First-principles data

Ba3Ni4In4 in I-43m
functional: r²SCAN
CIE 1976 lightness: 78
CIELAB red-green coordinate a*: 0.00
yellowness (b*): 7
chroma (C*$_{ab}$): 7

Na4Pt3 in P6/mmm
functional: r²SCAN
CIE 1976 lightness: 74
CIELAB red-green coordinate a*: 3
yellowness (b*): 4
chroma (C*$_{ab}$): 5

Sn$_{6}$CuY$_{2}$ in Cmmm, no. 65
functional: r²SCAN
CIE 1976 lightness: 83
CIELAB red-green coordinate a*: 1
yellowness (b*): 1
chroma (C*$_{ab}$): 2

Pd$_{2}$Te$_{3}$ in R-3m, no. 166
functional: r²SCAN+rVV10
CIE 1976 lightness: 91
CIELAB red-green coordinate a*: -1
yellowness (b*): 5
chroma (C*$_{ab}$): 5

CuPd$_{6}$Zr in P4/mmm, no. 123
functional: r²SCAN
CIE 1976 lightness: 80
CIELAB red-green coordinate a*: 0.00
yellowness (b*): -4
chroma (C*$_{ab}$): 4

LaCo2Al in P63/mmc
functional: r²SCAN
CIE 1976 lightness: 78
CIELAB red-green coordinate a*: 3
yellowness (b*): 8
chroma (C*$_{ab}$): 8

InCuY$_{2}$ in Fm-3m, no. 225
functional: r²SCAN
CIE 1976 lightness: 74
CIELAB red-green coordinate a*: 1
yellowness (b*): 0.00
chroma (C*$_{ab}$): 1

HfSc$_{2}$Si$_{2}$ in P4/mbm, no. 127
functional: r²SCAN
CIE 1976 lightness: 73
CIELAB red-green coordinate a*: 1
yellowness (b*): 2
chroma (C*$_{ab}$): 2